Simulation summary

Sc₂TaVO₈ (space group I4̄), biaxially strained by +3% in the (001) plane by PET-MAD-S 1.6 (machine-learned potential) -> energy relative to the unstrained cell 20.88 meV/atom, mean in-plane stress, positive in tension 9.588 GPa
ordered In₀.₅Ga₀.₅S₀.₁₂₅Se₀.₈₇₅ (space group P3m1) by PBE+D3(BJ) -> mean electron effective mass 0.09 electron masses